Computed values

| compound | space group | functional | calculated optical gap by G0W0 and the Bethe-Salpeter equation [eV] | energy of the lowest direct exciton by G0W0 and the Bethe-Salpeter equation [eV] | calculated binding energy of the exciton that the optical gap counts [eV] |
|---|---|---|---|---|---|
| orthorhombic Li₂B₂Se₅ | No. 63 | G0W0 with the Bethe-Salpeter equation (from r2SCAN) | 2.64 | 2.64 | 0.84 |